rhombohedral Co3 Mg2 Sn1 (space group R-3m) was studied in DFT-r2SCAN, where its magnitude of the Co spin magnetic moment with spin-orbit coupling equals 1.79 μ_B and its total spin moment M_spin with spin–orbit coupling (SOC) equals 4.89 μB per formula unit.

Within DFT-r2SCAN, In2GaSn (space group P4/mmm) is found to have a N(EF) of 0.45 per eV per atom.

Within r2SCAN+rVV10, Na3La2PrTe6 (space group C2/m) is found to have a VB1–VB2 splitting of 0.00 eV.

Within DFT-r2SCAN, orthorhombic Ba3 In2 Zn9 (space group Immm) is found to have a hyperbolic bandwidth of 0.00 eV and a mean imaginary dielectric constant ε₂ due to interband transitions at wavelengths of 800 to 2500 nm of 49.